First-principles data

When a Gd-for-Ca substitution in pyrochlore Ca<sub>2</sub>Ta<sub>2</sub>O<sub>7</sub> (site fraction 1/8) is calculated with DSH (remark: doubtful: the k-mesh, or the interpolation on it, may be too coarse), the calculated widest gap near the Fermi level is 3.928 eV and the calculated gap between filled and empty levels is 0.669 eV.
When Cd<sub>2</sub>SSe (P-4m2, #115) is calculated with HSEsol, the calculated widest gap near the Fermi level is 1.561 eV and the calculated gap between filled and empty levels is 1.561 eV.
We ran r2SCANh on a Sb-for-Mg substitution in Mg<sub>2</sub>SiO<sub>4</sub> (Fd-3m, #227) (site fraction 1/16) (remark: doubtful) and found that its calculated widest gap near the Fermi level is 1.921 eV. In experiments on undoped Mg2SiO4 (forsterite, Pnma), the band gap is 8.7 eV (300 K, normal-incidence specular reflectance).
When a Si-for-Ga substitution (6-fold site) in YSc<sub>5</sub>Ga<sub>2</sub>N<sub>8</sub> (Cm, #8) (site fraction 1/6) is calculated with HSE, the calculated widest gap near the Fermi level is 1.588 eV and the calculated gap between filled and empty levels is 0.000 eV.
We ran HSE on a neutral Cs vacancy in Cs2AgAs (Cmcm) (32-atom cell) and found that its calculated widest gap near the Fermi level is 1.505 eV, its calculated gap between filled and empty levels is 0.000 eV, its net spin moment of the cell is 1 μB and its largest spin moment on one atom is 0.122 μB.
When a neutral S monovacancy in tavorite-type LiFeSO<sub>4</sub>F (periodic cell with 32 atoms) is calculated with HSE (remark: doubtful), the calculated widest gap near the Fermi level is 2.422 eV and the calculated gap between filled and empty levels is 2.422 eV.
When N substituting for O (site 2 of 2) in CaSn2O3 (Pnma) (4.17% N) is calculated with rVV10, the calculated widest gap near the Fermi level is 1.041 eV and the calculated gap between filled and empty levels is 0.241 eV.
When a Lu-for-Mg substitution (site 2 of 2) in MgBiO<sub>3</sub> (R3, #146) (site fraction 1/8) is calculated with HSE (remark: doubtful), the calculated widest gap near the Fermi level is 1.674 eV.
We ran HISS on P substituting for S (3-fold site) in a sheet of Pd3V2S8 (3.12% P) (remark: doubtful: the cells may differ in a second way, such as a distortion that only some of them made, so their differences needn't come from the stated change) and found that its calculated widest gap near the Fermi level is 1.867 eV, its calculated gap between filled and empty levels is 1.867 eV and its net spin moment of the cell is 1 μB.
When GaAlBAs3 (Pm) is calculated with DFT-LDA, the calculated widest gap near the Fermi level is 0.532 eV and the calculated gap between filled and empty levels is 0.532 eV.
We ran GGA-PBEsol on FrRbMnF<sub>6</sub> (F-43m, #216) and found that its calculated widest gap near the Fermi level is 2.506 eV and its calculated gap between filled and empty levels is 2.506 eV.
We ran r²SCAN on a Se-for-Sb substitution in Al<sub>2</sub>PSb (I-42d, #122) (site fraction 1/10) and found that its calculated widest gap near the Fermi level is 1.497 eV and its calculated gap between filled and empty levels is 0.000 eV.
We ran HSE on a neutral Po monovacancy in Ag<sub>2</sub>Ga<sub>2</sub>Se<sub>3</sub>Po (C2, #5) (periodic cell with 32 atoms) and found that its calculated widest gap near the Fermi level is 1.444 eV and its calculated gap between filled and empty levels is 1.444 eV.
We ran r2SCAN+rVV10 on a neutral native O interstitial in FeVO<sub>4</sub>-IV (periodic cell with 24 atoms) (remark: not the ground state) and found that its calculated widest gap near the Fermi level is 0.910 eV and its calculated gap between filled and empty levels is 0.910 eV. Experimentally, undoped FeVO4 (P-1) has an optical gap of 2.1 eV.
We ran PBE0 on a Bi-for-Mn substitution in Cs<sub>2</sub>MnSnTe<sub>4</sub> (P-1, #2) (site fraction 1/4) (remark: doubtful: the moment doesn't fit the electron count, so bands are partly filled on this k-mesh) and found that its calculated widest gap near the Fermi level is 1.375 eV, its calculated gap between filled and empty levels is 0.000 eV, its net spin moment of the cell is 15 μB and its largest spin moment on one atom is 4.480 μB.
We ran GGA-PBEsol on N substituting for S (site 8 of 9) in a sheet of W2Mo3S9Se (5.56% N) and found that its calculated widest gap near the Fermi level is 1.063 eV and its calculated gap between filled and empty levels is 0.000 eV.